Computed values

* Zr5ZnAs3 (space group P63/mcm): DFT (r2SCAN) colour CIELAB (L*) 79, colour CIELAB (a*) -1, colour CIELAB (b*) 10, colour CIELAB (C*) 10
* TiIr5 (space group Cmmm): DFT (r2SCAN) colour CIELAB (L*) 85, colour CIELAB (a*) 1, colour CIELAB (b*) 0.00, colour CIELAB (C*) 1
* tetragonal Cu2Au2Sb (copper gold antimonide) (space group P4/mbm, tetragonal): DFT (r2SCAN) colour CIELAB (L*) 85, colour CIELAB (a*) 4, colour CIELAB (b*) 2, colour CIELAB (C*) 4
* hexagonal MoCoP (molybdenum cobalt phosphide) (space group P-62m, hexagonal): DFT (r2SCAN) colour CIELAB (L*) 77, colour CIELAB (a*) 1, colour CIELAB (b*) 1, colour CIELAB (C*) 1